According to rSCAN, As3GaIn2 [Cm, no. 8] (Imm2 ordering) has a calculated VBM–CBM gap of 0.00 eV.
According to r2SCAN+rVV10, Mo4S4Se3Te [Pm, no. 6] has a calculated VBM–CBM gap of 0.89 eV.